Simulation summary

Within DFT (r2SCAN), lanthanum aluminum germanide (LaAlGe) (P63/mmc, #194) is found to have a net spin moment of 0.00 μ_B/atom. SrPt4Ge4 (I4/m, #87) was studied in DFT (r2SCAN), where its net spin moment equals 0.00 μ_B/atom.